Simulation summary

With DFT-HSE06, we obtain for a 2D form of CrPSe$_{4}$ a net magnetic moment μ of 0.5 μB/atom. Calculations on ordered Sn$_{0.2}$Si$_{0.8}$C (R3m) with DFT-PBE yield a volume per atom of 12 A^3/atom. With DFT-PBE, we obtain for ordered Ge$_{0.5}$Si$_{0.5}$O$_{2}$ (P321) (under biaxial strain of -1.6% in the (0001) plane) a theoretical minimum vertical band gap of 3.605 eV. Calculations on TaSiC$_{2}$ (Pm) (uniaxial strain ∥ [001]: -1.5%) with DFT-r2SCAN yield a longest Ta bond length in the first coordination shell of 2.167 Å and a mean ε$_{trans}$ of 0.496 %.